Computed values

Compound, Symmetry, System, Functional, Remark, Surface energy [J/m2]
rock-salt titanium(III) nitride(110) surface, "Fm-3m, cubic", 4.5 Å film, rev-vdW-DF2, doubtful: it includes the strain energy of another functional's geometry, 3.19